DFT results

Si in Fd-3m, 30° Shockley partial dislocation with an Ca interstitial, Burgers vector 1/6⟨112⟩, line along ⟨110⟩, glide plane (111), core structure: glide set, with its core atoms paired along the line, one defect per 15.4 Å of line / r2SCAN (remark: not checked against measurements) / transition level above the bulk valence band (+2/+1, in the bulk): 0.57 eV
SiC in P63mc, Si-site W impurity at the basal 90° Shockley partial dislocation with C core, 4H polytype, Burgers vector 1/3⟨1-100⟩, line along ⟨11-20⟩, glide plane (0001), core structure: glide set, with the single-period reconstruction, one defect per 12.3 Å of line / r2SCAN (remark: not checked against measurements) / transition level above the bulk valence band (+2/+1, in the bulk): 0.76 eV / transition level above the bulk valence band (+1/0, in the bulk): 1.34 eV
AlN in P63mc, Sc replacing Al at a mixed edge–screw threading dislocation with an a+c Burgers vector, 1/3⟨11-23⟩(1-100) slip system, dislocation line along [0001], lowest-energy core configuration found, 1 defect per 10.0 Å of dislocation length / r2SCAN (remark: not checked against measurements) / transition level above the bulk valence band (0/-1, at the core): 3.18 eV / transition level above the bulk valence band (-1/-2, at the core): 3.38 eV